First-principles data

1. ordered MgSnAs₀.₅P₁.₅ in C2: DFT-HSE06 heat of formation -0.4 eV atom⁻¹
2. Ag2S3 in Fdd2: DFT-r2SCAN heat of formation 0.0 eV atom⁻¹
3. Ca₈In₁₅SbO₃₂ in R-3m: r2SCANh heat of formation -2.2 eV atom⁻¹
4. Co7O2(AsO6)(AsO4) in Imma: r2SCAN+U heat of formation -1.4 eV atom⁻¹
5. ScHf5N5 in C2/m: DFT-r2SCAN heat of formation -1.8 eV atom⁻¹
6. LaMg₆Zn₄ in P-6m2: DFT-r2SCAN heat of formation -0.2 eV atom⁻¹
7. BaAu₂Zn₂ in I4/mmm: r2SCAN+rVV10 heat of formation -0.5 eV atom⁻¹
8. LiPdBi in I4mm: DFT-r2SCAN heat of formation -0.4 eV atom⁻¹
9. zinc hexafluorotitanate in R-3: DFT-r2SCAN heat of formation -3.3 eV atom⁻¹
10. Ba₃Cr₂S₆ in R-3c: DFT-r2SCAN heat of formation -1.8 eV atom⁻¹
11. thorium dicarbide in I4/mmm: r2SCAN+rVV10 heat of formation -0.4 eV atom⁻¹; vs experiment: ThC2 (α, monoclinic, C2/c): formation enthalpy = -117 kJ/mol
12. Y₂TlPb₃ in Amm2: DFT-r2SCAN heat of formation -0.5 eV atom⁻¹